* monoclinic CdSe2O5(001) [C2/c, monoclinic], 7.8 Å thick film: GGA-PBEsol mean nearest-neighbour (NN) spacing 1.767 Å, film thickness (nucleus to nucleus) 6.818 Å, shortest nearest-neighbor distance 1.670 Å
* rhombohedral RhCo intermetallic [R-3m, rhombohedral], (11-20) surface, 7.8 Å thick film: GGA-PBEsol mean nearest-neighbour (NN) spacing 2.452 Å, film thickness (nucleus to nucleus) 6.433 Å, shortest nearest-neighbor distance 2.370 Å
* SnZrSeS3, freestanding sheet: DFT-LDA mean nearest-neighbour (NN) spacing 2.528 Å, vertical distance between the top and bottom atoms 3.121 Å, lattice parameter a 3.587 Å, unit-cell edge length b 6.444 Å, average distance between Se and its 3 nearest neighbours 2.709 Å, average distance between S and its 3 nearest neighbours 2.558 Å
* hexagonal lithium antimonide(11-20) [P63/mmc, hexagonal], 9.1 Å thick film: DFT-LDA mean nearest-neighbour (NN) spacing 2.617 Å, film thickness (nucleus to nucleus) 7.027 Å, shortest nearest-neighbor distance 2.555 Å
* tetragonal SrZn2Ag intermetallic [P4/mmm, tetragonal], (110) surface, 9.7 Å thick film: GGA-PBEsol mean nearest-neighbour (NN) spacing 2.789 Å, film thickness (nucleus to nucleus) 8.279 Å, shortest nearest-neighbor distance 2.513 Å
* monoclinic Al3PAs2(010) [Cc, monoclinic], 17.9 Å thick film: GGA-PBEsol mean nearest-neighbour (NN) spacing 2.389 Å, film thickness (nucleus to nucleus) 16.36 Å, shortest nearest-neighbor distance 2.327 Å
* TiNiGe [Pnma], (100) surface, 12.3 Å film: GGA-PBEsol mean nearest-neighbour (NN) spacing 2.372 Å, film thickness (nucleus to nucleus) 11.44 Å, shortest nearest-neighbor distance 2.254 Å
* tetragonal InAl4 intermetallic [I4/mmm, tetragonal], (110) surface, 8.5 Å thick film: GGA-PBE mean nearest-neighbour (NN) spacing 2.909 Å, film thickness (nucleus to nucleus) 7.533 Å, shortest nearest-neighbor distance 2.838 Å
* monoclinic molybdenum tetraphosphide(001) [C2/c, monoclinic], 11.0 Å thick film: GGA-PBE mean nearest-neighbour (NN) spacing 2.239 Å, film thickness (nucleus to nucleus) 9.255 Å, shortest nearest-neighbor distance 2.204 Å
* Ta5NbC6 [C2/m], (100) surface, 9.4 Å film: GGA-PBEsol mean nearest-neighbour (NN) spacing 2.159 Å, film thickness (nucleus to nucleus) 7.904 Å, shortest nearest-neighbor distance 2.089 Å
* trigonal germanium(IV) sulfide(10-10) [P3221, trigonal], 11.5 Å thick film: DFT-LDA mean nearest-neighbour (NN) spacing 2.212 Å, film thickness (nucleus to nucleus) 9.845 Å, shortest nearest-neighbor distance 2.197 Å
* rhombohedral gallium aluminum oxide (GaAlO3) [R-3, rhombohedral], (11-20) surface, 7.3 Å thick film: GGA-PBEsol mean nearest-neighbour (NN) spacing 1.844 Å, film thickness (nucleus to nucleus) 6.803 Å, shortest nearest-neighbor distance 1.758 Å
* orthorhombic palladium nickel silicide (PdNiSi2) [Pmn21, orthorhombic], (100) surface, 5.1 Å thick film: GGA-PBEsol mean nearest-neighbour (NN) spacing 2.278 Å, film thickness (nucleus to nucleus) 3.411 Å, shortest nearest-neighbor distance 2.223 Å
* chalcopyrite ZnSiAs2 [I-42d], (110) surface, 7.9 Å film: GGA-PBEsol mean nearest-neighbour (NN) spacing 2.356 Å, film thickness (nucleus to nucleus) 6.757 Å, shortest nearest-neighbor distance 2.272 Å
* Hf3ZrSe8 [C2/m], sheet, 1 layer: r2SCAN+D3(BJ) mean nearest-neighbour (NN) spacing 2.667 Å, vertical distance between the top and bottom atoms 3.115 Å, lattice parameter a 6.511 Å, unit-cell edge length b 7.538 Å
* vacancy-ordered double perovskite Rb2TeCl6 [Fm-3m], (111) surface, 18.3 Å film: GGA-PBE mean nearest-neighbour (NN) spacing 2.797 Å, film thickness (nucleus to nucleus) 15.17 Å, shortest nearest-neighbor distance 2.547 Å
* orthorhombic NbZr2CN2(010) [Imm2, orthorhombic], 4.5 Å thick film: r2SCAN meta-GGA mean nearest-neighbour (NN) spacing 2.178 Å, film thickness (nucleus to nucleus) 2.359 Å, shortest nearest-neighbor distance 2.100 Å
* monoclinic sodium antimonide (NaSb) [P21/c, monoclinic], (001) surface, 11.2 Å thick film: GGA-PBE mean nearest-neighbour (NN) spacing 3.057 Å, film thickness (nucleus to nucleus) 9.640 Å, shortest nearest-neighbor distance 2.894 Å
* monoclinic niobium tungsten selenide (NbWSe4) [Cm, monoclinic], freestanding sheet, N = 3 layers: PBE+D3(BJ) mean nearest-neighbour (NN) spacing 2.546 Å, vertical distance between the top and bottom atoms 15.96 Å, average interlayer spacing 6.249 Å
* scandium aluminum nitride (Sc2AlN3), (10-10) thin film, slab thickness ca. 8 Å, Miller indices {211} in the underlying cubic lattice, Y substitution at the outermost Sc positions: GGA-PBE mean nearest-neighbour (NN) spacing 2.045 Å, vertical distance between the top and bottom atoms 7.153 Å, nearest-neighbour distance from a substitution site to the rest of the slab 2.170 Å
* KO4Cl [Pnma], (001) surface, 3.6 Å film: GGA-PBEsol mean nearest-neighbour (NN) spacing 1.681 Å, film thickness (nucleus to nucleus) 2.593 Å, shortest nearest-neighbor distance 1.457 Å
* monoclinic indium gallium aluminum arsenide (In2GaAl2As5) [Cm, monoclinic], (010) surface, 8.4 Å thick film: GGA-PBE mean nearest-neighbour (NN) spacing 2.507 Å, film thickness (nucleus to nucleus) 7.041 Å, shortest nearest-neighbor distance 2.451 Å
* tetragonal lead(IV) sulfide(100) [I4/mcm, tetragonal], 12.1 Å thick film: GGA-PBEsol mean nearest-neighbour (NN) spacing 2.373 Å, film thickness (nucleus to nucleus) 10.37 Å, shortest nearest-neighbor distance 2.068 Å
* orthorhombic indium aluminum phosphide (In2AlP3) [Imm2, orthorhombic], (010) surface, 6.1 Å thick film: GGA-PBEsol mean nearest-neighbour (NN) spacing 2.438 Å, film thickness (nucleus to nucleus) 4.309 Å, shortest nearest-neighbor distance 2.403 Å
* trigonal RuCu2Al6 intermetallic [P-3m1, trigonal], (10-10) surface, 3.5 Å thick film: GGA-PBE mean nearest-neighbour (NN) spacing 2.437 Å, film thickness (nucleus to nucleus) 2.287 Å, shortest nearest-neighbor distance 2.380 Å
* CsI [Fm-3m], (001) surface, 7.6 Å film: GGA-PBEsol mean nearest-neighbour (NN) spacing 3.758 Å, film thickness (nucleus to nucleus) 3.799 Å, shortest nearest-neighbor distance 3.758 Å
* orthorhombic GaB2N3(100) [Imm2, orthorhombic], 4.1 Å thick film: r2SCAN meta-GGA mean nearest-neighbour (NN) spacing 1.554 Å, film thickness (nucleus to nucleus) 2.895 Å, shortest nearest-neighbor distance 1.445 Å
* zinc-blende ZnSe(110) [F-43m, cubic], 6.0 Å thick film: GGA-PBEsol mean nearest-neighbour (NN) spacing 2.396 Å, film thickness (nucleus to nucleus) 4.295 Å, shortest nearest-neighbor distance 2.380 Å
* L10 FePt [P4/mmm], (110) surface, 5.7 Å film: GGA-PBEsol mean nearest-neighbour (NN) spacing 2.625 Å, film thickness (nucleus to nucleus) 3.738 Å, shortest nearest-neighbor distance 2.613 Å
* MgZn intermetallic, (100) thin film, film thickness ca. 8 Å, Miller–Bravais indices {11-20} in the hexagonal parent, Al substitution at the outermost Mg positions: GGA-PBE mean nearest-neighbour (NN) spacing 2.676 Å, vertical distance between the top and bottom atoms 5.871 Å, nearest-neighbour distance from a substitution site to the rest of the slab 2.621 Å
* monoclinic magnesium zinc oxide (MgZn2O3) [C2, monoclinic], (100) surface, 4.8 Å thick film: GGA-PBEsol mean nearest-neighbour (NN) spacing 1.894 Å, film thickness (nucleus to nucleus) 3.237 Å, shortest nearest-neighbor distance 1.848 Å
* tetragonal hafnium titanium nitride (HfTi4N5) [I4/m, tetragonal], (001) surface, 4.3 Å thick film: GGA-PBE mean nearest-neighbour (NN) spacing 2.097 Å, film thickness (nucleus to nucleus) 2.291 Å, shortest nearest-neighbor distance 2.091 Å